DFT results

monoclinic AuCa2Pt [P21/m] by DFT-r2SCAN => average QTAIM charge of Ca 1.40 e, average QTAIM charge of Pt -1.59 e, average QTAIM charge of Au -1.21 e